FeCu3 [P4/mmm]
functional: PBEsol
formation energy: 0.20 eV atom⁻¹

ordered TiZn0.75Hg0.25 [#139]
functional: MACE-MPA-0 (machine-learned potential)
minimum optical phonon frequency ω_min at the Γ point (imaginary modes negative): 89.09 cm^-1

Mg3N2 [P63/mmc]
functional: MACE-MPA-0 (machine-learned potential)
V/N: 12.7 Å^3/atom

IrPdCuGa [F-43m], at 10 GPa
functional: LDA
V/N: 12.5 Å^3/atom